Simulation summary

| formula | system | theory | remark | SD of the initial-state C 1s CLS over atomic sites [eV] |
|---|---|---|---|---|
| SiO2 on 3C-SiC(001) | mean line of the regular C atoms inside the 3C-SiC in a stack | PBEsol on HSE06 geometries | one small model of the interface | 0.06 |